First-principles data

Q: What does DFT (r2SCAN) give for Cu₃VO₃Te (R3m)?
A: The atomic volume is 17 Å3/atom.

Task: estimate the DFT (r2SCAN) result for TiTaNb (P3m1).
Answer: density of states within about 0.2 eV of the Fermi energy 1.387 states/eV per atom, mean carrier speed at the Fermi energy 3.054 10⁵ m/s, directionally averaged bare plasma frequency 5.301 eV, ωp (basal plane) 4.797 eV, bare c-axis plasma frequency ωp,c 6.186 eV and bulk resistivity × MFP, directional mean 7.077 10⁻¹⁶ Ω m²

Task: estimate the hybrid DFT (HSE06) result for FrPtF₆ (R-3m) (remark: doubtful: the cell isn't fully relaxed).
Answer: atomic volume 20 Å3/atom

Task: estimate the optPBE-vdW result for B₂Cl₃I₃ (P-6).
Answer: lowest ω_opt(Γ) (< 0 if imaginary) 30.25 cm⁻¹